At the r2SCAN meta-GGA level, TiTaMoRh (F4̄3m) shows a ⟨q_Bader⟩(Ti) of 1.37 e, a ⟨q_Bader⟩(Ta) of 0.90 e, a ⟨q_Bader⟩(Mo) of -0.68 e and a ⟨q_Bader⟩(Rh) of -1.59 e.
At the r2SCAN meta-GGA level, YFeNi₄ (P6̄m2) shows a ⟨q_Bader⟩(Y) of 1.71 e, a ⟨q_Bader⟩(Fe) of 0.10 e and a ⟨q_Bader⟩(Ni) of -0.45 e.